1. rhombohedral (R3m) InGaZnO4 in which 4% of the In is replaced by W ([W] = 4.9×10²⁰ cm⁻³), crystal with Ga and Zn in separate layers, periodic array of neutral dopants, at the undoped r2SCAN lattice, site symmetry 3m, no spin-orbit coupling: DFT (r2SCAN) (remark: the same calculation in HSE06 missed its lab check; dopant states pin the Fermi level, so the carrier count is an estimate) optical effective mass along the c axis (undoped host, rigid bands, same electron concentration) 0.330 m_0, optical effective mass perpendicular to the c axis (undoped host, rigid bands, same electron concentration) 0.332 m_0
2. θ-Al2O3 in C2/m, Ga on Al's site next to Mg on Al's site, charge +1, spin 1, on the Al site with 4 O at a mean 1.77 Å and the Al site with 6 O at a mean 1.93 Å, about C1 symmetry, nucleus: Mg with 6 O at 1.94 to 2.12 Å, part of the defect, 2.12 Å from the atom with the most spin: hybrid DFT (HSE06) (remark: the isotropic part lacks core polarization) ²⁵Mg A-tensor eigenvalue closest to zero 1.67 MHz, ²⁵Mg A-tensor eigenvalue ranked second by absolute value 1.87 MHz, largest-magnitude ²⁵Mg A-tensor eigenvalue 2.15 MHz
3. gaseous OsBr, name: osmium monobromide: binary-encounter-Bethe (BEB) theory on G0W0 levels//ωB97X-D3(BJ) (remark: not checked against measurements) total electron-impact ionization cross section at 50 eV 12.0 Å², total electron-impact ionization cross section at 70 eV 12.1 Å², total electron-impact ionization cross section at 100 eV 11.3 Å², total electron-impact ionization cross section at 200 eV 8.62 Å², total electron-impact ionization cross section at 500 eV 4.92 Å², total electron-impact ionization cross section at 1000 eV 2.95 Å²
4. amorphous In-Ga-Zn-O (In:Ga:Zn = 3:1:2), Ga atom (bonded to 4 O; 3.84 Å from the defect) at an O vacancy (charge +2; the missing O was bonded to 4 In; nearest metals In at 2.3 Å, In at 2.4 Å, In at 2.5 Å, In at 2.6 Å and Ga at 3.5 Å): LAK on r2SCAN geometries (remark: such values missed their lab check; a learned potential made the glass) nuclear quadrupole coupling constant C_Q of ⁷¹Ga 16.6 MHz
5. (0001)-oriented hexagonal La2O3 with a hydroxylated surface carrying 10.0 OH sites per nm², Cl atom (in Cl3Si; bonded to Si; one of 3 alike) of reacted SiCl4 (split into Cl3Si (on O) and Cl (on La)), coverage 0.83 per nm²: r2SCAN ΔSCF on r2SCAN+rVV10 geometries (remark: not checked against measurements; one of several forms of this termination; the surface is metastable, as it has a lower form; other products may be lower; a little less sure, as it converged slowly) Cl 2p3/2 BE shift (reference: Cl attached to Si in SiCl4 vapor) -2.90 eV, Cl 2p3/2 BE shift due to final-state effects, referenced to Cl bound to Si in SiCl4 vapor -1.04 eV
6. reaction SiH3N(CH3)2* → N(CH3)2* + SiH3* on Si-terminated PtSi(011) (axes b < a < c) precovered with 5.1 F per nm², 1.58 nm² cell: harmonic transition-state theory on r2SCAN+rVV10//rev-vdW-DF2 (remark: the same calculation in rev-vdW-DF2 missed its lab check on clean surfaces' barriers; the surface itself rearranges; the layer rearranges into a higher form than its reference, and a lower one may exist; any barrier to entering the layer is left out; may be too fast, as any rise to the separated fragments isn't counted) common logarithm of the reaction probability per surface collision from the gas phase at 300 °C, layer blocking not included -7.5
7. In2O3 with an amorphous structure, reaction In-O + HBr → In-Br + H-O of one molecule with one In-O bond, at one 2.24 Å bond picked as typical, with the attacked In bonded to 6 O, and the leaving O to 4 In at angles of 90°, 110° and 167° to the bond: r2SCAN+rVV10 (remark: a learned potential made the glass; other bonds change too; the molecule falls apart with no barrier; the energy may include a settling of the glass) ZPE-corrected minus uncorrected reaction energy (both measured from the free gas and the empty glass) 0.19 eV
8. rhombohedral Bi3SbTe6 in R-3m, palladium interstitial (Pd_i), an ordered alloy: DD-RSH-CAM r_min(Pd–Te), charge state q = 0 2.84 Å
9. α-cristobalite SiO2(101) with 4.9 single silanols per nm², band of the O-H stretch of weakly hydrogen-bonded OH bonded to Si (the higher in wavenumber of 2 such; 3 modes per cell) at the reacting site before the step O-H* + MoOCl4 → O-MoOCl3* + HCl, 1.6 nm² cell: r2SCAN+rVV10 (remark: such values missed their lab check in r2SCAN+rVV10) intensity-weighted ⟨ν̃_harm⟩ 3773 cm^-1, harmonic frequency of the deuterated isotopologue (D replacing H) 2748 cm^-1
10. the reactant complex of the gas-phase oxidative addition NiCl2 + SiHCl3 → NiH(SiCl3)Cl2, triplet: PBE0-D3(BJ)//ωB97X-D3(BJ) (remark: not checked against measurements) enthalpy change from the free reactants at 298 K -33.3 kJ mol⁻¹
11. Y2O3(111) (bixbyite, Ia-3, clean surface), etch step *Y + *OH + HF(g) → *Y-F + H2O(g) (HF turning OH into H2O; once the site has reacted with 1 HF), 1.94 nm² cell: HSE06-D3(BJ)//r2SCAN+rVV10 calculated pre-reaction bandgap of the thin slab with surface states 4.37 eV, highest occupied orbital energy of the initial slab on the absolute vacuum scale -6.24 eV, vacuum-aligned LUMO level of the starting slab -1.87 eV, calculated E_gap (thin slab, incl. surface states, TS) 4.37 eV, calculated E_LUMO − E_HOMO of the reacted thin slab (surface states counted, any gas product removed) 4.38 eV, vacuum-referenced energy of the slab's highest occupied state after reaction and desorption of any volatile product -6.40 eV
12. hydrogen adatom on Si-terminated NiSi2(111) bearing 7.8 preadsorbed hydrogen atoms per square nanometre, 1.15 nm² cell: optB88-vdW//rev-vdW-DF2 (remark: the same calculation in rev-vdW-DF2 missed its lab check on clean surfaces) E_f [reference species: H2(g)] 0.13 eV, adsorption energy relative to that on the clean surface (positive = destabilized) 0.43 eV
13. amorphous Ga2O3, Ga atom (bonded to 4 O; 3.36 Å from the defect) at interstitial H (charge -1; as a hydroxyl; nearest metals Ga at 2.5 Å, Ga at 2.5 Å, Ga at 2.7 Å, Ga at 2.9 Å and Ga at 3.1 Å): LAK on r2SCAN geometries (remark: such values missed their lab check; a learned potential made the glass; metals trap two of the electrons) nuclear quadrupole coupling constant C_Q of ⁷¹Ga 19.4 MHz
14. cubic platinum dialuminide in Fm-3m, Re impurity, rich limits set by the pure elements or spontaneous vacancies, ignoring other compounds: PBEsol on r2SCAN geometries (remark: the same calculation in r2SCAN missed its lab check; this route is in doubt) equilibrium activation energy Q for diffusion via Al vacancies in the Pt-rich limit, measured from its lowest-energy site 2.87 eV, equilibrium activation energy for diffusion by the Al vacancy mechanism, relative to its most stable site (Al-rich limit) 6.05 eV
15. Nb4N3 in I4/mmm, dissolved Pt, rich limits set by the pure elements or spontaneous vacancies, ignoring other compounds: PBEsol on r2SCAN geometries (remark: the same calculation in r2SCAN missed its lab check) equilibrium activation energy for diffusion by the Nb vacancy mechanism, relative to its most stable site (Nb-rich limit) 4.98 eV, equilibrium activation energy Q for diffusion via Nb vacancies in the N-rich limit, measured from its lowest-energy site 2.94 eV
16. hexagonal cadmium monosulfide, substitutional lead on the cadmium site (PbCd), with the pure elements as reservoirs: rev-vdW-DF2 with HSE06 band edges (remark: not checked against measurements) formation energy ΔEf with the Fermi level at the center of the bandgap 0.99 eV, lowest-formation-energy charge state at midgap 0.00 e